GGA-PBEsol run on triclinic ordered MgHf0.5Ti0.5N2 [P1] (remark: doubtful: the cells may differ in a second way, such as a distortion that only some of them made, so their differences needn't come from the stated change) finished: computed band gap E_g = 0.8 eV
r²SCAN run on tetragonal NaLi2MoO4 [I-4] finished: E_onset (α = 10 μm⁻¹) = 4.856 eV, R at 589 nm = 11.22 %, index of refraction n for 589 nm light = 1.993, imaginary refractive index (589 nm) = 0.147, index of refraction n for 193 nm light = 1.994, imaginary refractive index (193 nm) = 0.824